First-principles data

| Formula | Space group | Functional | Result |
|---|---|---|---|
| Pd₃Pt₂Cu₆ | R3̄m | r2SCAN meta-GGA | C11 310 GPa; C12 132 GPa; C13 128 GPa; C33 306 GPa; C44 56.7 GPa; C14 -26.6 GPa |
| C₁₄H₁₀Li₂O₆ | P2₁/c | r2SCAN+rVV10 | C44 15.4 GPa; C55 7.2 GPa; C66 1.9 GPa; C15 5.9 GPa; C25 -0.4 GPa; C35 2.6 GPa |